Simulation summary

We ran DFT (r2SCAN) on hexagonal BeSrSi (space group P63/mmc, no. 194) and found that its modulus of elasticity in shear is 50 GPa and its modulus of elasticity in tension is 118 GPa.
We ran DFT (r2SCAN) on hexagonal HfCuLa3S7 (space group P63, no. 173) and found that its modulus of elasticity in shear is 25 GPa and its modulus of elasticity in tension is 61 GPa.
When tetragonal TaRhO4 (space group I41md, no. 109) is calculated with DFT (r2SCAN), the modulus of elasticity in shear is 94 GPa and the modulus of elasticity in tension is 250 GPa.
We ran DFT (r2SCAN) on triclinic Rh2Al2ZnO7 (space group P-1, no. 2) and found that its modulus of elasticity in shear is 85 GPa and its modulus of elasticity in tension is 221 GPa.
We ran DFT (r2SCAN) on rhombohedral ScLuN2 (space group R-3m, no. 166) and found that its modulus of elasticity in shear is 158 GPa and its modulus of elasticity in tension is 375 GPa.
We ran DFT (r2SCAN) on tetragonal AlZn2Zr (space group P4/mmm, no. 123) and found that its modulus of elasticity in shear is 77 GPa and its modulus of elasticity in tension is 188 GPa.
We ran DFT (r2SCAN) on orthorhombic ScOF (space group Pca21, no. 29) and found that its modulus of elasticity in shear is 64.5 GPa and its modulus of elasticity in tension is 169 GPa.
We ran DFT (r2SCAN) on LuSiCN (space group R-3m) and found that its modulus of elasticity in shear is 121 GPa and its modulus of elasticity in tension is 294 GPa.